First-principles data

PdSe2 [P63/mmc], at 3 GPa by PET-MAD-S 1.6 (machine-learned potential) → enthalpy referenced to the octahedrally coordinated 1T polymorph 317.8 meV/atom